First-principles data

formula; space group; method; volume [Å³/atom]
C18H12N2S2; P-1; rVV10; 10.4